DFT results

| Compound | Space group | Functional | ε(0) |
|---|---|---|---|
| As1 Ir2 Sb1 Se2 | P2_1, No. 4 | N12 | 23.2 |